DFT results

According to DD-r2SCAN, a nearest-neighbor C$_{O}$–Sc$_{Hf}$ pair in polar orthorhombic hafnium dioxide (#29) (ground-state configuration in each charge state) (remark: not checked against measurements) has a relaxation volume (charge +3, Fermi level at the valence band top) of 7.9 Å³, a relaxation volume (charge +3, Fermi level at the conduction band bottom) of 13.3 Å³, a slope of the formation energy with tensile biaxial strain in the (001) plane (charge +3, Fermi level at the valence band top) of -160 meV/% and a slope of the formation energy with tensile strain under uniaxial stress along [100] (charge +3, Fermi level at the valence band top) of -80 meV/%.
According to ωB97M-V//r2SCAN+rVV10, the reaction In* + PEt3(g) → In(PEt3)* at a top In atom (originally bonded to 3 O and 3 F) on fluorinated (111) surface of cubic bixbyite In$_2$O$_3$, 3.4 F atoms/nm² (simulation cell with a 1.78 nm² cross-section parallel to the surface) (remark: not checked against measurements; a state may be metastable) has a reaction energy of the ligand's uptake of -1.31 eV.